{"formula": "gaseous IrCl(PF3)2⁺", "case": "doublet, cation of: chlorobis(trifluorophosphine)iridium", "xc": "ωB97X-D3(BJ)", "distance between Ir and Cl [Å]": 2.195, "shortest distance from the central iridium atom to a ligand phosphorus atom [Å]": 2.137, "longest Ir(center)–P(ligand) distance [Å]": 2.227, "minimum Cl-Ir-P angle [deg]": 105, "θ_max(Cl–Ir–P) [deg]": 152, "P-Ir-P bond angle [deg]": 90}
{"formula": "transition state for the gas-phase abstraction reaction IrCl3 + H → IrCl2 + HCl", "case": "quartet path", "xc": "ωB97X-D3(BJ)", "Ir···Cl separation in the bond undergoing cleavage [Å]": 2.42, "Mayer bond order of the breaking Ir–Cl bond": 0.68, "incipient H–Cl bond distance [Å]": 1.69, "Mayer bond order of the incipient H···Cl bond": 0.36}
{"formula": "TS of the silylation IrCl3(g) + SiH4(g) → Ir(SiH3)Cl2(g) + HCl(g)", "case": "triplet path, step 1 of 2", "xc": "ωB97X-D3(BJ)", "d(Ir–Cl) for the bond broken by the reaction [Å]": 2.23, "bond order (Mayer) of the Ir–Cl bond broken on going from reactants to products": 1.04, "d(H–Si) for the bond broken by the reaction [Å]": 1.86, "bond order (Mayer) of the H–Si bond broken on going from reactants to products": 0.31, "distance between the Ir and Si atoms that become bonded in the reaction [Å]": 2.40, "bond order (Mayer) of the Ir–Si bond formed on going from reactants to products": 0.75}